{"compound": "Zr2InN", "space_group": "P63/mmc", "system": "+1% axial strain in the [0001] direction", "method": "rVV10", "density of states within about 0.2 eV of the Fermi level [states/eV per atom]": 0.424, "energy relative to the unstrained cell [meV/atom]": 0.837, "uniaxial stress, positive in tension [GPa]": 1.658}
{"compound": "Zr2Ti4GeAs2", "space_group": "Amm2", "method": "LAK", "density of states within about 0.2 eV of the Fermi level [states/eV per atom]": 0.399}